Simulation summary

Calculations on an O vacancy holding two H in amorphous In-Ga-Zn oxide (In:Ga:Zn = 2:1:3) (average over sites) with DD-PBE0 (remark: a learned potential made the glass; not checked against measurements) yield an energy change per H on filling the vacancy from H2 gas (negative if energy is released), charge state 0 when empty and 0 when filled, E_F = E_C of 0.18 eV and an energy change per H on filling the vacancy from H2 gas (negative if energy is released), charge state +2 when empty and 0 when filled, E_F = E_C of 0.06 eV.